Calculated properties

Ba2Mo3O10 (C2/m) / r2SCAN+U / net magnetization: 0.00 μ_B/atom